DFT results

[DD-PBE0 on HSE06 geometries] zincblende GaAs, interstitial Ti atom, charge +2, spin 1, about C3v symmetry, nucleus: As with 4 Ga at 2.38 to 2.47 Å, 5.05 Å from the atom with the most spin, mean of 3 alike: quadrupole coupling constant e²qQ/h of ⁷⁵As = 51.4 MHz, N↑ − N↓ in the atom's Voronoi cell = -0.001 electrons